First-principles data

V5WRu4 (space group No. 123) / r²SCAN+SOC / volume: 13.6 Å³ per atom
diniobium pentoxide (Nb2O5) (space group No. 51), +2% equibiaxial strain in (001), other strain components zero / MACE-MPA-0 (machine-learned potential) / energy relative to the unstrained cell: 14.22 meV/atom / mean in-plane stress, positive in tension: 8.275 GPa